Calculated properties

At the rev-vdW-DF2 level, the surface reaction NH3_ads → NH2_ads + H_ads on Rh(211) with 9.4 × 10¹⁴ cm⁻² of preadsorbed NH (1.07 nm² cell) (remark: this method missed its lab check on clean surfaces' barriers; it binds differently on the clean surface) shows a change in apparent activation energy relative to the clean surface, both measured from the gas phase of 1.02 eV.
According to RPBE//rev-vdW-DF2, the reaction Ru(Me-amd)2(CO)2* + O* → Ru(CH3NC(CH3)NCH2)(Me-amd)(CO)2* + OH* on Ru(0001) precovered with 5.0 O per nm² (1.59 nm² cell, Me-amd: N,N'-dimethylacetamidinate) (remark: the clean surface was searched harder than the layer; the clean surface's cell may differ in width) has a change in apparent activation energy relative to the clean surface, both measured from the gas phase of 1.82 eV.
According to rev-vdW-DF2, the dissociation of adsorbed BH3 into adsorbed BH2 and H on B-precovered Ir(111) (21.3 B atoms per nm²) (1.03 nm² cell) (remark: this method missed its lab check on clean surfaces' barriers; the surface itself rearranges; the layer rearranges into a higher form than its reference, and a lower one may exist; the search may have missed a lower arrangement of the layer; the clean surface's value is doubtful) has a change in apparent activation energy relative to the clean surface, both measured from the gas phase of 0.74 eV.
According to r²SCAN+rVV10//rev-vdW-DF2, the reaction Mo(PhEt)2* + O* → Mo(cyclo[C(CHCH3)CHCHCHCHCH])(PhEt)* + OH* on Mo(321) precovered with 7.8 O per nm² (1.67 nm² cell, PhEt: ethylbenzene) (remark: the same calculation in rev-vdW-DF2 missed its lab check on clean surfaces' barriers; the barrier may be far too high, as the path may not begin at the reactant's lowest pose; the clean surface was searched harder than the layer; only an estimate, as no saddle converged; it binds differently on the clean surface; the clean surface's cell may differ in width) has a change in apparent activation energy relative to the clean surface, both measured from the gas phase of 4.37 eV.